First-principles data

PBE0-D3(BJ)//ωB97X-D3(BJ) run on gaseous NbF5(C2H4), name: (ethylene)pentafluoroniobium (remark: not checked against measurements; DFT may falsely share the charge between the ion's pieces) finished: AIE (cation is a loosely bound fragment complex) = 9.95 eV
transition-state theory on r²SCAN+rVV10 run on clean (100) surface of TiN, reaction [CO2]H* + RuO4 → [CO2]ORuO2(OH)* at a full inhibitor layer of HCOOH (bound by HCOOH → CHO2* + ½ H2; 5.6 per nm²), 1.78 nm² supercell, gas pressure 10 Pa (remark: not checked against measurements; its electronic state is in doubt; the adsorbed precursor is ionized, so this holds only at about one per cell; with estimated vibrations) finished: log10(net TOF / s⁻¹) at 150 °C, without competing reactions = 4.3, log10(net TOF / s⁻¹) at 250 °C, without competing reactions = 4.1, log10(net TOF / s⁻¹) at 350 °C, without competing reactions = 3.6